| crystal | functional | remark | Mo–C distance in the transition state, breaking bond [angstrom] | d(C–H) at the transition state for the incipient bond [angstrom] | rigid-slab imaginary frequency at the first-order saddle point, given as a positive number [cm⁻¹] | total net Bader charge of the adsorbed species in the TS geometry [e] | ZPE difference between transition state and initial state [eV] |
|---|---|---|---|---|---|---|---|
| surface reaction MoO(CH$_{3}$)Cl$_{2}$(ads) + H(ads) → MoOCl$_{2}$(ads) + CH$_{4}$(ads) on Mo(110) | rev-vdW-DF2 | a lower path, on which other bonds change too, may exist; the barrier may be far too high, as the path may not begin at the reactant's lowest pose; further bonds break past the saddle | 2.43 | 1.34 | 730 | -1.62 | -0.02 |